Calculated properties

crystal & space group & system & functional & remark & result & experimental value \\
\hline
Hf2CO2 & P-3m1, No. 164 & - & GW (G0W0@r2SCAN) & - & calculated band gap Eg 1.6 eV & - \\
Na2LiAlH6 & Fm-3m & - & r2SCAN meta-GGA & - & atomic volume 10 A^3/atom & - \\
Zn5O2(PO4)2 & P21/c, No. 14 & - & r2SCAN meta-GGA & - & enthalpy of formation -1.9 eV atom⁻¹ & - \\
BaNiAs & Cmce, No. 64 & (110)-oriented surface, no spin & r2SCAN meta-GGA & - & surface energy 0.8 J m⁻² & - \\
Ca3ScGe4 & Pmm2 & - & r2SCAN meta-GGA & - & density 4.11 g cm⁻³; cohesive energy (E_coh) 3.95 eV atom⁻¹; electronic density of states at the Fermi level N(EF) 0.428 per eV per atom & - \\
β-lithium phosphate & - & - & DD-r2SCANH & - & difference between the lowest direct and fundamental band gaps (E_dir − Eg) in DD-r2SCANH 0.13 eV & - \\
Ce4H(NH2)3N4 & Cm, No. 8 & (110)-oriented surface & r2SCAN+rVV10 & - & surface energy 0.7 J m⁻² & - \\
MnP-type molybdenum monoarsenide & - & - & r2SCAN meta-GGA & - & atomic volume 16 A^3/atom & - \\
sodium yttrium chloride & P-31c, No. 163 & - & r2SCAN+rVV10 & - & total magnetic moment per atom 0.0 μB/atom & - \\
MgPdPt & Pnma & (013) surface & RPBE & - & RPBE adsorption energy of C 2.00 eV & - \\
CsLi3F4 & P-62c, No. 190 & - & r2SCAN meta-GGA & - & total magnetic moment per atom 0.0 μB/atom & - \\
sodium cuprate(III) & C2/m, No. 12 & - & a learned potential, on slabs that it relaxed and DFT didn't & - & average surface energy of the equilibrium crystal shape from slabs relaxed with a machine-learned potential rather than DFT 0.69 J m⁻²; area fraction of the dominant facet family in the Wulff shape (MLIP-relaxed slabs, no DFT relaxation) 45 %; Wulff shape flatness (MLIP-relaxed slabs, no DFT relaxation) 2.35; Wulff shape elongation (MLIP-relaxed slabs, no DFT relaxation) 1.26; Wulff shape sphericity (MLIP-relaxed slabs, no DFT relaxation) 0.77 & - \\
tetragonal LaOCl & P4/nmm & - & r2SCAN meta-GGA & - & electronic contribution to the dielectric constant from r2SCAN 4.04 & - \\
PbOF & P-4m2, No. 115 & - & r2SCAN meta-GGA & - & enthalpy of formation -1.6 eV atom⁻¹ & - \\
HfZr2 & Cm, No. 8 & (11-1)-oriented surface & r2SCAN meta-GGA & - & surface energy 2.1 J m⁻² & - \\
aluminum monoselenide & R3m, No. 160 & - & r2SCAN+rVV10 & - & total magnetic moment per atom 0.0 μB/atom & - \\
RbBaH3 & P4/nmm, No. 129 & - & r2SCAN meta-GGA & - & density 3.44 g cm⁻³; energy above the lowest-energy combination of other phases 27 meV per atom; cohesive energy (E_coh) 2.42 eV atom⁻¹ & - \\
MgAl2Se4 & R-3m, No. 166 & - & r2SCAN meta-GGA & - & density 3.79 g cm⁻³; energy above the lowest-energy combination of other phases 29 meV per atom; cohesive energy (E_coh) 3.85 eV atom⁻¹ & - \\
Mg2ZnO3 & Immm, No. 71 & (130)-oriented surface & r2SCAN meta-GGA & - & surface energy 1.0 J m⁻² & - \\
CdGe2O5 & P-1, No. 2 & - & r2SCAN meta-GGA & - & atomic volume 11 A^3/atom & - \\
Ti3In2N2 & P-3m1, No. 164 & - & r2SCAN meta-GGA & - & enthalpy of formation -1.1 eV atom⁻¹ & - \\
rhombohedral LaGaO3 & R-3c & - & HSE06 hybrid DFT & - & calculated Eg (direct) 5.60 eV & LaGaO3 (orthorhombic perovskite, Pnma): band gap 4.4 eV \\
sodium gallate & R-3m, No. 166 & - & HSE06 hybrid DFT & - & calculated Eg (direct) 5.22 eV & - \\
ThGeSb & P4/nmm, No. 129 & - & r2SCAN meta-GGA & - & enthalpy of formation -0.7 eV atom⁻¹ & - \\
BaCu2 & Fd-3m, No. 227 & (110)-oriented surface, another cut & DFT (PBE) & perhaps lowered by a distortion & surface energy 0.3 J m⁻² & - \\
CuAl2-type AgIn2 & - & (211)-oriented surface & DFT (PBE) & - & surface energy 0.5 J m⁻² & - \\
LiYTe2 & I-42d, No. 122 & - & r2SCAN+rVV10 & - & density 3.99 g cm⁻³; cohesive energy (E_coh) 4.01 eV atom⁻¹ & - \\
silver sulfide bromide & Fmm2, No. 42 & - & DFT (PBEsol) & - & density 6.84 g cm⁻³ & - \\
TbGaI & P-3m1, No. 164 & - & vdW-DF3-opt2 & - & enthalpy of formation -1.1 eV atom⁻¹ & - \\
CaAuPb & Pmmn, No. 59 & - & r2SCAN meta-GGA & - & atomic volume 25 A^3/atom & - \\
NaCu4S4 & P-3m1 & (10-13) surface & DFT (PBE) & - & work function Φ 5.0 eV & - \\
Cs2HgF4 & I4/mmm & - & r2SCAN meta-GGA & - & enthalpy of formation -2.4 eV atom⁻¹ & - \\